Calculated properties

Si dangling bond (backed by three O) with added S near the interface of SiO2 on Si0.75Ge0.25(110) strained to Si, 4.3 Å into the a-SiO₂ from interface 2 / HSE06 (remark: one site in one model; this method missed its lab check) / isotropic S-33 hyperfine coupling of the atom with the most spin (charge state 0): 13.7 MHz